compound & symmetry & theory & result \\
\hline
Y$_2$Cu$_2$Si (yttrium copper silicide) & No. 15 & DFT-r2SCAN & mean Bader charge (Y) 1.55 e; mean Bader charge (Cu) -1.01 e; mean Bader charge (Si) -1.08 e \\
L12 VRh$_3$ & - & DFT-r2SCAN & mean Bader basin volume (V) 9.1 Å³; mean Bader basin volume (Rh) 14.9 Å³ \\